Calculated properties

wurtzite gallium(III) nitride (P63mc), B substituting for Ga complexed with interstitial Be | r²SCAN | binding energy E_b for B_Ga[0] + Be_i[+2] ⇌ (B_Ga–Be_i)[+2] (> 0 is attractive): 0.98 eV
hafnium dioxide (Pca21), F substituting for O complexed with Mg substituting for Hf | PBE0 (remark: the host may rearrange around F_O–Mg_Hf(+1); the host may rearrange around Mg_Hf(0)) | binding energy E_b for F_O[+1] + Mg_Hf[0] ⇌ (F_O–Mg_Hf)[+1] (> 0 is attractive): 0.68 eV
monoclinic ZrO2 (P21/c), Al on Zr's site next to Mg on Zr's site | PBE0 (remark: the host may rearrange around Al_Zr–Mg_Zr(+1); the host may rearrange around Mg_Zr(+1)) | binding energy E_b for Al_Zr[0] + Mg_Zr[+1] ⇌ (Al_Zr–Mg_Zr)[+1] (> 0 is attractive): 1.05 eV
cubic indium sesquioxide, Al substituting for In complexed with Si substituting for In | HSE06 | binding energy E_b for E_F = E_v + E_g/2 (> 0 is attractive): 0.17 eV | binding energy E_b for n-type limit, E_F = E_c (> 0 is attractive): 0.17 eV | binding energy E_b for neutral pair from neutral constituents (> 0 is attractive): 0.17 eV